Computed values

r²SCAN gives Be-doped InAlP$_2$ (P-4m2, 6.25% of Al sites substituted, 6.8×10²⁰ cm⁻³) (non-SOC calculation, ordered alloy host at its undoped r2SCAN lattice constants, periodic neutral impurity array) (remark: not checked against measurements) a conduction valley energy at k = 0.21·Z (from Γ) relative to the CBM in the undoped host of 0.133 eV, a change on doping of the conduction-band valley energy at 0.21 from Γ to Z relative to E$_C$ of -0.012 eV, a conduction valley energy at R relative to the CB edge, undoped host of 0.264 eV and a doping-induced change in the R conduction-valley energy relative to the CBM of -0.034 eV.
TASK on r2SCAN geometries gives Mg-doped InAlP$_2$ (P-4m2, 1.4×10²¹ cm⁻³, 12.5% of In sites substituted) (non-SOC calculation, ordered alloy host at its undoped r2SCAN lattice constants, periodic neutral impurity array) (remark: not checked against measurements) a conduction valley energy at k = 0.21·Z (from Γ) relative to the CBM in the undoped host of 0.108 eV, a change on doping of the conduction-band valley energy at 0.21 from Γ to Z relative to E$_C$ of -0.012 eV, a conduction valley energy at R relative to the CB edge, undoped host of 0.102 eV and a doping-induced change in the R conduction-valley energy relative to the CBM of 0.040 eV.